Simulation summary

N on O's site in amorphous InGaZnO4 (cooled at 270 K/ps), at an O site originally bonded to Ga at 1.82 Å, In at 2.13 Å, In at 2.18 Å | HSE06 (relaxed in HSE06) (remark: a learned potential made the glass; not checked against measurements, and a related check on crystals missed; one site in one model) | transition level below conduction band (+1/0): 1.00 eV | transition level below conduction band (0/-1): 0.48 eV | transition level above valence band (+1/-1): 1.66 eV | transition level above valence band (+1/0): 1.40 eV | transition level above valence band (0/-1): 1.93 eV